Computed values

Task: estimate the DFT (r2SCAN) result for orthorhombic Ni3V2S8 in Pbam, #55.
Answer: mean atoms-in-molecules (AIM) charge on Ni 0.55 e, mean atoms-in-molecules (AIM) charge on V 1.55 e and mean atoms-in-molecules (AIM) charge on S -0.59 e